Computed values

When the ordered In$_{0.8}$Al$_{0.2}$N (010) surface (Cm) (3.4 Å film) is calculated with hybrid DFT (HSE06) (remark: doubtful: the cells may differ in a second way, such as a distortion that only some of them made, so their differences needn't come from the stated change), the calculated smallest direct gap is 2.016 eV.